compound; method; remark; energy in the hcp hollow less that in the fcc hollow [eV]
a single Au adatom on Ru(0001) under 1.5% of biaxial compression; r2SCAN+rVV10; the program warned about an electronic state; -0.011